According to PET-OMAD-S (machine-learned potential), IrAl3 [P63/mmc, #194] has an average volume per atom of 15.3 A^3/atom.